Computed values

Calculations on a slab cut parallel to the (110) plane of PbSnTe2 (about 10 Å thick ({100} on the underlying cubic axes), with Ge for the outermost Sn) with PBE0@PBE yield an IP of 5.03 eV. With vdW-DF2, we obtain for the (11-20) surface of ZnGeN2 in R3m (8.1 Å film) an IP of 5.80 eV. With r²SCAN, we obtain for the (010) facet of alumotantite (AlTaO4) (16.9 Å film) an IP of 7.35 eV. With rSCAN, we obtain for the (110) facet of Ba2Te3 in I41md, no. 109 (7.0 Å film) an IP of 4.36 eV. Calculations on the (001) facet of K2NiF4-type Ba2PbO4 (13.3 Å film) with PBEsol yield an IP of 4.06 eV. Calculations on the (001) facet of Ba2ZnO3 in C2/c, no. 15 (12.4 Å film) with LDA yield an IP of 3.79 eV. Calculations on the (010) facet of Y2ScInN4 in Cm, no. 8 (8.4 Å film) with PBE yield an IP of 3.44 eV. Calculations on the (110) facet of zinc-blende CdSe (13.2 Å film) with revPBE yield an IP of 5.63 eV. When CdSe (phase not stated) is measured, the ionisation energy is 6.62 eV (single crystal, (110) face, 1x1 surface).